{"formula": "Cl2 Cs2 Ge1 I4", "sg": "I4/mmm", "xc": "HSE", "calculated VBM–CBM gap [eV]": 0.60}
{"formula": "Ca2 Li1 Sr1", "sg": "F-43m", "xc": "GGA-PBE", "calculated VBM–CBM gap [eV]": 0.00}